First-principles data

Compound, Symmetry, Case, Method, LDA energy above the lower-energy polymorph in the trial report [meV/atom]
MgTa2O6, P42/mnm, compare: structure, LDA against the same structure relaxed again, 3